DFT results

- O vacancy near the amorphous Al2O3/β-Ga2O3(-201) interface, 1.0 Å deep in a-Al2O3, measured from interface 2: TASK (remark: one site in one model; a metastable level in HSE06; the same calculation in HSE06 missed its lab check) transition level above valence band of β-Ga2O3 (+1/0) 3.53 eV